| Formula | Symmetry | Theory | Remark | Result | measured |
|---|---|---|---|---|---|
| SiC | P3m1 | DFT-PBEsol | doubtful: it includes the strain energy of another functional's geometry | energy of formation -0.03 eV per atom | SiC (3C, F-43m): formation enthalpy -66.9 kJ/mol (300 K) |
| MnCoIr | Imma, No. 74 | SevenNet-l3i5 (machine-learned potential) | not the ground state | shear modulus (Hill average) 80.70 GPa; Young's modulus (Hill average) 207.3 GPa; Poisson's ratio (Hill average) 0.284; longitudinal speed of sound in a polycrystal 4.662 km/s; transverse speed of sound in a polycrystal 2.560 km/s; elastic Debye temperature 354.6 K | - |